Calculated properties

r2SCAN+rVV10 run on Sr-site-substituted SrHfO3 in the perovskite structure (1 Cd per 8 f.u.), P-4m2 phase, no external stress (remark: not checked against measurements) finished: average Sr–ligand bond length = 2.682 Å, shortest bond distance involving strontium = 2.469 Å, effective number of nearest neighbors around Sr = 8.3, maximum displacement d_max of Sr from its ideal site = 0.15 Å, average Cd–ligand bond length = 2.308 Å, shortest bond distance involving cadmium = 2.301 Å